| formula | system | method | remark | C_Q(⁶⁷Zn) [MHz] | η (EFG) |
|---|---|---|---|---|---|
| glassy InGaZnO4 | Zn atom (bonded to 4 O; 3.43 Å from the defect) at an O vacancy (charge 0; the missing O was bonded to 3 In and 1 Ga; nearest metals In at 1.8 Å, In at 2.0 Å, In at 2.2 Å, Ga at 2.4 Å and Ga at 3.3 Å) | DFT-r2SCAN | such values missed their lab check; a learned potential made the glass | -21.3 | 0.60 |